First-principles data

At the DFT (PBEsol) level, neutral V_{Ba} in BaAg3Te3 (space group R-3, No. 148) (28-atom host supercell) shows a near-Fermi-level density of states (DOS, window half-width ≈ 0.4 eV) of 0.699 states/eV per atom.

At the DFT (r2SCAN) level, Mg2Cd3SSe4 (space group R3m, No. 160) shows a m_e* of 0.15 mₑ.

According to DFT (PBEsol), Te_{Se} in MnFe3Se4 (space group P-42m, No. 111) (1-in-16 replacement) has a lattice constant a of 5.350 angstrom, a cell parameter along the c axis of 5.318 angstrom, a doped-site bond distance d_avg, averaged over the 4 nearest neighbours of 2.516 angstrom and a volume change per atom of 1.160 %.

According to DFT (r2SCAN), a (100)-oriented surface of HfCo2Ga5 (space group I4/mmm, No. 139) (5.9 Å thick) has a surface energy γ of 1.64 J/m².

At the DFT (r2SCAN) level, the (010) surface of RhNbO4 (space group P2/c) (11.4 Å film) shows an ionisation energy of 6.77 eV.

At the optB88-vdW level, Zn_{Ga} in RuGa2 (space group Fddd, No. 70) (1-in-32 replacement) shows a theoretical HOMO-LUMO gap of 0.000 eV.

According to r²SCAN+rVV10, Pb_{As} in Sb2AsS2 (space group C2/m, No. 12) (1-in-6 replacement) (remark: doubtful: it includes the strain energy of another functional's geometry) has a ΔE_sub of 0.93 eV.

At the r²SCAN+D3(BJ) level, Sn3GeS4Se4 (space group Pm, No. 6) shows a cell volume per atom of 23.9 Å³/atom.

At the hybrid DFT (HSE06) level, the (110) surface of RhZn (space group Pm-3m) (6.3 Å film) (remark: doubtful: it includes the strain energy of another functional's geometry) shows a surface energy γ of 1.84 J/m².

At the HSEsol level, a (101)-oriented surface of Ti2Ge (space group P4/nmm, No. 129) (9.7 Å thick) shows a near-Fermi-level density of states (DOS, window half-width ≈ 0.2 eV) of 0.664 states/eV per atom.

At the MACE-MPA-0 (machine-learned potential) level, HfTiCrIr (space group I4/mmm, No. 139) shows a speed of sound (shear waves, polycrystal) of 2.191 km/s and an elastic-constant Debye temperature T_D of 292.1 K.

According to hybrid DFT (HSE06), neutral V_{N} in Y2PtN2 (space group I4/mmm, No. 139) (25-site supercell, all Δμ = 0 relative to the elemental phases) (remark: doubtful: it includes the strain energy of another functional's geometry) has a defect formation energy of 2.22 eV.

According to SCAN+rVV10, YAg8 (space group I4/mmm) has a near-Fermi-level density of states (DOS, window half-width ≈ 0.2 eV) of 0.382 states/eV per atom.

At the DFT (PBEsol) level, a (100)-oriented surface of RuCo2CuAl4 (space group I4/mmm, No. 139) (7.9 Å thick) shows a near-Fermi-level density of states (DOS, window half-width ≈ 0.2 eV) of 0.560 states/eV per atom, a spin polarization P close to the Fermi level of -7.66 % and a maximum spin magnetic moment on a single atom of 0.688 Bohr magnetons.

At the hybrid DFT (HSE06) level, Rb_{Ba} in Ba3SrAs (space group R-3m, No. 166) (1-in-21 replacement) (remark: doubtful: it includes the strain energy of another functional's geometry) shows a ΔE_sub of 0.92 eV.

According to DFT (r2SCAN), Zn_{Cd} in Y2CdGe2 (space group P4/mbm, No. 127) (1-in-6 replacement) has a lattice constant a of 7.270 angstrom, a cell parameter along the c axis of 4.197 angstrom, a doped-site bond distance d_avg, averaged over the 4 nearest neighbours of 2.832 angstrom and a volume change per atom of -0.825 %.

According to DFT (r2SCAN), Au_{Nb} in monoclinic AlNbO4 (1-in-6 replacement) (remark: doubtful) has a theoretical largest spacing between adjacent energy levels near the Fermi level of 1.531 eV.

According to hybrid DFT (HSE06), MgTiZn2 (space group Fm-3m, No. 225) has a near-Fermi-level density of states (DOS, window half-width ≈ 0.2 eV) of 0.388 states/eV per atom and a mean carrier speed at the Fermi energy of 4.859 10⁵ m/s.

At the hybrid DFT (HSE06) level, a neutral Al-on-Y antisite in YCu3Al2 (space group Cmcm) (24-atom cell, from the pure elements) (remark: doubtful: it includes the strain energy of another functional's geometry) shows a defect formation energy of 1.85 eV.

At the DFT (r2SCAN) level, a (100)-oriented surface of Ca6GaAl (space group I4/mmm, No. 139) (7.9 Å thick) (remark: doubtful) shows a near-Fermi-level density of states (DOS, window half-width ≈ 0.2 eV) of 0.882 states/eV per atom.

According to hybrid DFT (HSE06), a neutral Co-on-N antisite in K2NaCoN6O12 (space group Fm-3) (44-atom cell, from the pure elements) has a defect formation energy of 1.13 eV.

At the DFT (r2SCAN) level, Hf_{W} in wolframite-type NiWO4 (1-in-4 replacement) (remark: not the ground state) shows a lattice constant a of 4.549 angstrom, a lattice constant b of 5.568 angstrom, a cell parameter along the c axis of 4.963 angstrom, a doped-site bond distance d_avg, averaged over the 6 nearest neighbours of 2.085 angstrom and a volume change per atom of -1.167 %.

At the DFT (PBEsol) level, C_{N} (6-fold site) in Ca3Ta3WN8 (space group R-3m, No. 166) (1-in-16 replacement) shows a ΔE_sub of 2.32 eV.

At the DFT (r2SCAN) level, neutral V_{Cs} in CsLaTe2 (space group P6_3/mmc, No. 194) (32-site supercell, all Δμ = 0 relative to the elemental phases) shows a defect formation energy of 3.41 eV.